Simulation summary

Calculations on Mo4AlSiN2 [P-6m2] with r2SCAN+rVV10 yield an average DOS within approximately ±0.2 eV of the Fermi level of 0.822 states/eV per atom.

With LDA, we obtain for V₂ZrScP₂ [I4mm, No. 107] (remark: doubtful: it includes the strain energy of another functional's geometry) a formation energy from the elements of -1.21 eV atom⁻¹.